compound	space group	functional	formation energy from the elements [eV/atom]
Mg2Fe3Sn	R-3m, no. 166	r2SCAN meta-GGA	0.1
Zr6RuIr	I4/mmm	r2SCAN meta-GGA	-0.4
Cu2VTe3	P2_1/m, no. 11	r²SCAN+rVV10	-0.3
SrZn2	Imma	r2SCAN meta-GGA	-0.2
Cu2CoF9	C2/m, no. 12	r²SCAN+U	-1.8
Na3PuTi2Te6	C2/m, no. 12	r²SCAN+rVV10	-1.1
CuAuSb	P4/nmm, no. 129	r2SCAN meta-GGA	0.0
Er2AlSi2	Immm, no. 71	r2SCAN meta-GGA	-0.8
MgIn2Sn6	C2/m	r2SCAN meta-GGA	0.0
YScAs2	P4/mmm, no. 123	r2SCAN meta-GGA	-1.7
Ni9GaAs2	P4/mmm, no. 123	r2SCAN meta-GGA	-0.2
Mg5Al9	R-3m, no. 166	r2SCAN meta-GGA	0.0
Ca3MgPd4	P4/mmm, no. 123	r2SCAN meta-GGA	-0.6
La2Ni3OsSi4	P-4m2	r2SCAN meta-GGA	-0.8
C16H16Cl2O2Sn	Cc	r²SCAN+rVV10	-0.1
Ta4NbRh5	P4/mmm, no. 123	r2SCAN meta-GGA	-0.5
InNb6S8	P-3	r2SCAN meta-GGA	-1.2
Zr3CuGa3	C2/m, no. 12	r2SCAN meta-GGA	-0.6
LaIrSiH	P4/nmm, no. 129	r2SCAN meta-GGA	-1.0
Zr5Co4Pt	P4/mmm, no. 123	r2SCAN meta-GGA	-0.5
KBr2F	P4/mmm	r²SCAN+rVV10	-1.5
Au2Ge2Bi	I4/mmm, no. 139	r2SCAN meta-GGA	0.2
Na2PbPuS4	P2/m, no. 10	r2SCAN meta-GGA	-1.4
C14H14O3	P-1	r²SCAN+rVV10	-0.2